First-principles data

Within AMSET without the carriers' screening of phonons (r²SCAN's bands fitted to HSE06's, with spin-orbit coupling), Na$_{2}$SiSe$_{3}$ (Cmc2$_{1}$, no. 36) is found to have a relative contribution of polar optical phonons to electron scattering in the pure crystal at 600 K of 97 %, an n-type power factor anisotropy at 600 K (AMSET, best-axis peak over worst-axis value at the same doping) of 3.2, a maximum n-type power factor along the best axis at 600 K (AMSET) of 5.4 μW/(cm K²), an electrical conductivity σ calculated with AMSET for 10¹⁹ cm⁻³ electron doping at 600 K of 10 S/cm and an AMSET carrier mobility at an n-type doping level of 10¹⁹ cm⁻³ and T = 600 K of 7 cm2/V·s.
MgCd$_{2}$Se$_{3}$ (Imm2, no. 44) was studied in AMSET without the carriers' screening of phonons (r²SCAN's bands fitted to HSE06's, with spin-orbit coupling), where its relative contribution of polar optical phonons to electron scattering in the pure crystal at 600 K equals 96 %, its n-type power factor anisotropy at 600 K (AMSET, best-axis peak over worst-axis value at the same doping) equals 1.0, its maximum n-type power factor along the best axis at 600 K (AMSET) equals 3.6 μW/(cm K²), its electrical conductivity σ calculated with AMSET for 10¹⁹ cm⁻³ electron doping at 600 K equals 116 S/cm and its AMSET carrier mobility at an n-type doping level of 10¹⁹ cm⁻³ and T = 600 K equals 73 cm2/V·s.
HgBeSe$_{2}$ (I$\bar{4}$2d, no. 122) was studied in AMSET without the carriers' screening of phonons (r²SCAN's bands fitted to HSE06's, with spin-orbit coupling), where its relative contribution of polar optical phonons to electron scattering in the pure crystal at 600 K equals 98 %, its n-type power factor anisotropy at 600 K (AMSET, best-axis peak over worst-axis value at the same doping) equals 1.4, its maximum n-type power factor along the best axis at 600 K (AMSET) equals 3.3 μW/(cm K²), its electrical conductivity σ calculated with AMSET for 10¹⁹ cm⁻³ electron doping at 600 K equals 97 S/cm and its AMSET carrier mobility at an n-type doping level of 10¹⁹ cm⁻³ and T = 600 K equals 60 cm2/V·s.
Within AMSET without the carriers' screening of phonons (r²SCAN's bands fitted to HSE06's, with spin-orbit coupling), MgSnAsP (I2$_{1}$2$_{1}$2$_{1}$, no. 24) is found to have a relative contribution of polar optical phonons to electron scattering in the pure crystal at 600 K of 95 %, an n-type power factor anisotropy at 600 K (AMSET, best-axis peak over worst-axis value at the same doping) of 1.3, a maximum n-type power factor along the best axis at 600 K (AMSET) of 8.6 μW/(cm K²), an electrical conductivity σ calculated with AMSET for 10¹⁹ cm⁻³ electron doping at 600 K of 324 S/cm and an AMSET carrier mobility at an n-type doping level of 10¹⁹ cm⁻³ and T = 600 K of 203 cm2/V·s.